According to r2SCAN meta-GGA, a free-standing 1.24 nm thick (111) film of TiSi2 (Fddd) (with a the shortest axis and c the longest, 20 atomic layers, both faces Si-terminated and cut 0.28 Å above the next Si layer, with 4.4 H atoms/nm² adsorbed in an ordered layer on the top face) has a height of H above the film's highest atom of 0.32 Å and a shortest distance from adsorbed H to Si of 1.53 Å.